Computed values

Q: What does HSE06+D3(BJ) give for Sb3AsSe8 (Cm) (remark: doubtful: it includes the strain energy of another functional's geometry)?
A: The energy of mixing ΔE_mix (reference states: AsSe2 and SbSe2, both in space group C2/m) is 8.935 meV/atom.